First-principles data

With r2SCAN+rVV10, we obtain for H-passivated Ge(111) (one H per top Ge atom) in which 4.8 H/nm² have been swapped for F (1.25 nm² slab cell) (remark: from a provisional projection) a mean F-Ge ICOHP for added F bonded to 1 Ge of -6.85 eV and a mean F-Ge bond order (ICOBI) for added F bonded to 1 Ge of 0.67.